First-principles data

[BKS (force field)] SiO₂ in I4₁/amd, No. 141: ΔE (vs. C2/c phase) = -137.6 meV/atom